Computed values

- amorphous HfO2 with 6.7 F per nm², reaction Hf(HCOO)* + F* + HCOOH(g) → Hf(HCOO)2* + HF(g) at a top Hf atom (originally bonded to 5 F and 1 O), 1.19 nm² cell: rev-vdW-DF2//r2SCAN+rVV10 (remark: not checked against measurements; one patch of a glass that a learned potential made; the surface is metastable, as it has a lower form) reaction energy of the ligand's uptake -0.48 eV
- pristine amorphous Al2O3 surface, reaction Al(hfac)* + Hhfac(g) → Al(hfac)2* + H* (on O) at a top Al atom (originally bonded to 3 O), in-plane supercell area: 1.11 nm2: RPBE//r2SCAN+rVV10 (remark: not checked against measurements; a state may be metastable; crowded by its periodic images; one patch of a glass that a learned potential made) reaction energy of the ligand's uptake -0.50 eV
- ScF3(100) at its fivefold site, reaction Sc(acac)2* + F* + Sn(acac)2(g) → Sc(acac)3* + SnF(acac)(g) at a top Sc atom (originally bonded to 5 F), in-plane supercell area: 1.62 nm2: HSE06-D3(BJ)//r2SCAN+rVV10 (remark: not checked against measurements; a state may be metastable; crowded by its periodic images; includes a rearrangement of the surface) reaction energy of the ligand's uptake 1.64 eV
- α-AlF3(01-12) decorated with a single added AlF3 unit, reaction Al* + F* + HCOOH(g) → Al(HCOO)* + HF(g) at the added Al atom (originally bonded to 5 F), in-plane supercell area: 1.92 nm2: rev-vdW-DF2//r2SCAN+rVV10 (remark: not checked against measurements; a state may be metastable) reaction energy of the ligand's uptake -0.20 eV
- beta-ZrF4 (100), reaction Zr(acac)3* + F* + Sn(acac)2(g) → Zr(acac)4* + SnF(acac)(g) at a top Zr atom (originally bonded to 6 F), in-plane supercell area: 1.54 nm2: RPBE//r2SCAN+rVV10 (remark: not checked against measurements; a state may be metastable; crowded by its periodic images) reaction energy of the ligand's uptake 0.78 eV
- fluorinated Y2O3(111) surface of the bixbyite phase at a F coverage of 3.1 nm⁻², reaction Y* + F* + Hacac(g) → Y(acac)* + HF(g) at a top Y atom (originally bonded to 3 O and 3 F), in-plane supercell area: 1.94 nm2: r2SCAN+rVV10 (remark: not checked against measurements; a state may be metastable) reaction energy of the ligand's uptake 0.29 eV
- bare monoclinic ZrO2(-111), reaction Zr(HCOO)3* + HCOOH(g) → Zr(HCOO)4* + H* (on O) at a top Zr atom (originally bonded to 6 O), 1.33 nm² cell: RPBE//r2SCAN+rVV10 (remark: not checked against measurements; a state may be metastable) reaction energy of the ligand's uptake -0.17 eV
- amorphous HfF4 model, reaction HfH* + F* + SiH4(g) → HfH2* + SiH3F(g) at a top Hf atom (originally bonded to 6 F), in-plane supercell area: 1.39 nm2: ωB97M-V//r2SCAN+rVV10 (remark: not checked against measurements; one site of one small amorphous model) reaction energy of the ligand's uptake 0.81 eV